Simulation summary

r2SCAN-D4//ωB97X-D3(BJ) predicts that the gas-phase dissociation SnMe3(dmp) → SnMe2(dmp) + CH3 (dmp: 3-dimethylaminopropyl) (remark: not checked against measurements) has a 0 K bond dissociation energy of 2.60 eV.
LAK + Landauer transport gives Al at the (10-12)[1-210] symmetric tilt grain boundary in hcp Ru (substitutional (Ru replaced), solute loading 5.84 atoms per nm²) (remark: the same calculation in r2SCAN missed its lab check on pure metals' clean boundaries; may not be converged) an additional specific resistance due to the solute of 0.173 fΩ m², a specific resistance of 0.723 fΩ m², an electron reflection coefficient R (mean) of 55.8 % and a ballistic Landauer conductance per unit area of 0.7719 ×10¹⁵ S/m².
rev-vdW-DF2 predicts that the band of the antisymmetric Si-H stretch of SiH3 bonded to Si (one mode per cell) at the reacting site after the step SiH4(g) → SiH3* + H* (at the two atoms of one dimer (bare Si and bare Si)) on clean Si0.5Ge0.5(001)-2×1 (computational cell 2.5 nm² in area) (remark: not checked against measurements; the product may have lower forms) has an infrared intensity I⊥ (per cell, field perpendicular to the surface plane) of 1.8 km/mol.
HSE06 ΔSCF predicts that a Hf atom (bonded to 4 O at 1.96 to 2.18 Å and 2 N at 2.29 to 2.53 Å; 1.0 Å into the amorphous HfO2 from the interface at the N face (000-1) of GaN) in a stack of HfO2 on GaN(0001) (remark: atoms' shifts narrowly missed their lab check; one small model of the interface; the frozen core made Hf's shifts 21% too large in test molecules) has a core-level shift (CLS) of Hf 4f from its mean binding energy at interior sites of the amorphous HfO2 of 0.13 eV.
LC-ωPBE-D3(BJ)/SMD//B3LYP-D4 gives the Ti-N bond-breaking reaction in wet etching of an oxidized titanium nitride surface (modeled as the cluster Ti(OH)3-NHTi(OH)3) by aqueous HBr (3 additional explicit water molecules, 1 M preassociated etchant, incoming ligand binds to the metal first) (remark: this method missed its lab check; the vibrations don't confirm a saddle; includes the metal's uptake of water; the metal may hold too few waters; forms with a further bridge, which can be much lower, were left out) a Gibbs energy of activation Δ‡G for TS1 measured from the isolated reactants (formation of the Ti-Br bond, 25 °C) of -28.1 kJ/mol.
HSE06 on r2SCAN geometries predicts that a Ga atom (bonded to 4 O; 3.98 Å from the defect) at an O vacancy holding two H (charge +2; as one H on metal and a hydroxyl; the missing O was bonded to 1 Ga and 2 Zn; nearest metals Ga at 2.1 Å, Zn at 2.2 Å, Zn at 2.5 Å, Zn at 3.3 Å and Ga at 3.9 Å) in amorphous InGaZnO4 with a low mass density of 5.53 g cm⁻³ (remark: such values missed their lab check; a learned potential made the glass) has a ⁷¹Ga NMR quadrupolar coupling parameter C_Q of 17.6 MHz.
PBEsol gives antipolar orthorhombic (Pbca) HfO2 with uncompensated vacancies on 4.69% of the O sites (stress-free, Hf32O61 cell) (remark: not checked against measurements) a smallest of the three pseudocubic lattice parameters of 4.985 Å, a length of the middle pseudocubic axis of 5.015 Å and a longest pseudocubic lattice parameter of 5.221 Å.
HSE06 gives As on Si's site next to interstitial F in alpha-quartz SiO2 [P3221] (charge -1, spin 1/2, about C1 symmetry, nucleus: O with 1 Si at 1.59 Å and 1 As at 1.85 Å, 1.85 Å from the atom with the most spin) (remark: this charge is never the stable one) a smallest-magnitude principal value of the ¹⁷O hyperfine tensor of -48.5 MHz, a ¹⁷O A-tensor eigenvalue of intermediate magnitude of -48.6 MHz, a principal component of A(¹⁷O) with the largest absolute value of -130 MHz and a core-polarization contribution to the ¹⁷O isotropic hyperfine coupling constant of 21.7 MHz.
RPBE on r2SCAN+rVV10 geometries gives a shorted capacitor of polar (Pca21) ZrO2 (001) between WSi2(110) electrodes (8 cation planes thick, tetragonal WSi2 strained to fit the film, abrupt single-domain model, polarization counted from cubic fluorite) (remark: the same calculation in r2SCAN+rVV10 missed its lab check; the electrode is strained by up to 7.2%; includes any change in the interface's bonding) an electron barrier change ΔΦn upon polarization switching (away from the electrode minus toward it) of -0.65 eV.
ωB97M-V//r2SCAN+rVV10 gives the reaction Hf(OCH3)3* + F* + CH3OH(g) → Hf(OCH3)4* + HF(g) at a top Hf atom (originally bonded to 5 F and 1 O) on a-HfO2 surface, F surface density 6.7 nm⁻² (periodic surface cell, 1.19 nm² in area) (remark: not checked against measurements; one patch of a glass that a learned potential made; the surface is metastable, as it has a lower form) a ligand-uptake reaction energy of 0.25 eV.
HSE06 + Boltzmann transport with a constant mean free path gives Pd3Te2 [Cmcm] (structure optimized with r2SCAN, axes chosen so that b > c > a) (remark: not checked against measurements) an orbital MR (B ⊥ I, Bλ = 100 T nm, three-axis average) of 2.8 %, an orbital MR (B ⊥ I, Bλ = 1000 T nm, three-axis average) of 62 %, a three-axis-averaged longitudinal orbital magnetoresistance at Bλ = 100 T·nm of 1.6 % and a three-axis-averaged longitudinal orbital magnetoresistance at Bλ = 1000 T·nm of 26 %.
r2SCAN+rVV10 gives a 5-atom Cu cluster on 4H-SiC(0001), with one H on each top Si atom (lowest form found, unreacted with the surface) (remark: this method missed its lab check; rests on an intact structure that is metastable against reacting with the surface) a cluster binding energy per atom vs. separated adatoms on the surface (positive = bound) of 1.45 eV, an energy to remove one atom from the cluster as an isolated adatom of 1.94 eV, a ΔE per atom relative to bulk metal of 1.94 eV, a per-atom atomization energy of the supported cluster, to free atoms and the bare surface of 2.19 eV and a dissociation energy into adsorbed 3-atom and 2-atom clusters of 1.99 eV.
PBEsol on r2SCAN geometries predicts that an added Cu atom in a-Zn2SiO4 (energetically preferred site of each cell, arithmetic mean over cells) (remark: not checked against measurements; a learned potential made the glass; a charge between them is left out, as it didn't stay on the guest) has a transition level (+1/-1) above Ev of 2.26 eV.
optB88-vdW//rev-vdW-DF2 predicts that CHCHCHC on Al-terminated θ-CuAl2(001) (remark: the same calculation in rev-vdW-DF2 missed its lab check) has a ΔE_form (ref. CH4(g) and H2(g)) of 4.61 eV.
optB88-vdW//rev-vdW-DF2 predicts that the reaction Al(CH3)* + H* → Al* + CH4* on Ni(111) (remark: this method puts whole depositions too far uphill) has a surface reaction energy ΔE, each adsorbate in its own cell of 0.66 eV.
r2SCAN+rVV10 predicts that a shorted capacitor of tetragonal (P4mm) BaTiO3 (001) between Cr(001) electrodes (16 cation planes thick, ending in TiO2 below and BaO above, bcc Cr strained to fit the film, single domain, polarized away from the top interface) (remark: not checked against measurements; an interface reacted; carriers spilled into the film in r2SCAN+rVV10, so barriers and fields reflect a pinned band edge, not the interface) has a polarisation along the film normal at mid-thickness as a proportion of its bulk value of 107 %.